compound, case, theory, remark, result
C on the Si site near the interface of SiO2 on Si3N4, "site with 1 N and 3 O neighbors in amorphous SiO2, 1.8 Å away from interface 2", DFT-HSE06, one site in one model; one charge is only metastable; includes a wider rearrangement of the stack; its depth differs with its charge; this method missed its lab check; includes rebonding, vertical trap level E_T − E_V(a-Si3N4) for charge -1 → 0 1.33 eV; Franck-Condon shift in the final state of the -1 → 0 charge transition 4.25 eV; configuration coordinate displacement ΔQ for the 0/-1 transition 19.6 amu^½ Å
a-Al2O3/a-Si3N4 interface with a nearby nitrogen vacancy, "4.1 Å from interface 2 in a-Si3N4, coordinated by 2 Si", DFT-HSE06, one site in one model; this method missed its lab check, vertical trap level E_T − E_V(a-Si3N4) for charge 0 → -1 3.80 eV; Franck-Condon shift in the final state of the 0 → -1 charge transition 0.82 eV; vertical trap level E_T − E_V(a-Si3N4) for charge -1 → 0 2.00 eV; Franck-Condon shift in the final state of the -1 → 0 charge transition 0.98 eV; configuration coordinate displacement ΔQ for the 0/-1 transition 2.2 amu^½ Å